DFT results

tetragonal SrSe₃ (space group No. 113) / r2SCAN+rVV10 / E_f: -1.16 eV per atom
monoclinic PdP₂ (space group No. 15) / r2SCAN+rVV10 / E_f: -0.49 eV per atom
tetragonal TcRuSi (space group No. 107) / PBEsol / E_f: -0.42 eV per atom
rock-salt SnP / r²SCAN / E_f: 0.00 eV per atom
cubic Y₂Zr₆N₇ (space group No. 225) / PBEsol / E_f: -1.79 eV per atom
monoclinic CuP₂Se (space group No. 12) / r²SCAN / E_f: -0.13 eV per atom
triclinic La₃Mo₄O₁₂ (space group No. 1) / r2SCAN+U / E_f: -2.74 eV per atom
Cu2Si2As3P (space group Pmn21) / r²SCAN / E_f: -0.09 eV per atom